Calculated properties

PBEsol run on Al2Ga3P4Sb in Cm finished: mean electron mass = 0.36 electron masses